{"compound": "Ti-Al compound TiAl3", "space_group": "No. 139", "system": "vanadium diffusion via vacancies, from substitutional V on the Al sublattice plus an Al vacancy, the most stable pair having V on an Ti site", "method": "optB86b-vdW on r2SCAN geometries", "μ(V) in the lowest-energy state [μB]": 0}
{"compound": "Ti3SiC2", "space_group": "No. 194", "system": "vanadium atom occupying a Si lattice site", "method": "PBEsol on r2SCAN geometries", "local magnetic moment on V [μB]": 0}
{"compound": "Ni-Al compound Ni2Al3", "space_group": "No. 164", "system": "vanadium atom occupying an Al lattice site, lowest-energy inequivalent site", "method": "PBEsol on r2SCAN geometries", "local magnetic moment on V [μB]": 0}
{"compound": "NbB2 (niobium boride)", "space_group": "No. 191", "system": "vanadium atom occupying a Nb lattice site", "method": "PBEsol on r2SCAN geometries", "local magnetic moment on V [μB]": 0}